Simulation summary

DFT-HSE06 gives ZrTiV$_{2}$Si$_{2}$ in P4mm an energy of formation of -0.82 eV per atom. PET-OMat-S (machine-learned potential) gives In$_{2}$GaAs$_{3}$ in I-4m2 an energy of formation of -0.25 eV per atom. SevenNet-0 (machine-learned potential) gives Tl$_{2}$PbCl$_{4}$ in C2/m (remark: doubtful: it relaxed to a cell whose proportions differ from the given one's by over 8%) an energy of formation of -1.16 eV per atom. WC gives scheelite-type yttrium orthovanadate (remark: doubtful: it includes the strain energy of another functional's geometry) an energy of formation of -3.18 eV per atom.